When the band of the Si-H stretch of SiH bonded to three Si (2 modes per cell) beside the reacting site before the step Ge2H6(g) → GeH3* + GeH3* (at two bonded surface atoms (bare Ge and bare Ge)) on otherwise hydrogen-covered silicon (110) face (in-plane cell area of 1.3 nm²) is calculated with rev-vdW-DF2 (remark: not checked against measurements), the infrared intensity (per cell, field normal to the surface) is 20 km/mol.
We ran r2SCAN+rVV10 on the band of the umbrella of CH3 bonded to Al (one mode per cell) at the reacting site after the step O-SiMe3* + AlMe2(OiPr) → O-AlMe(OiPr)* + SiMe4 (earlier: SiMe3(NMe2) binds at O-H and loses NMe2 as HNMe2) on alpha-cristobalite SiO2 (101) surface carrying 4.9 × 10¹⁴ single silanols/cm² (in-plane cell area of 1.6 nm²) (remark: not checked against measurements; the product may have lower forms) and found that its infrared intensity (per cell, field normal to the surface) is 18 km/mol.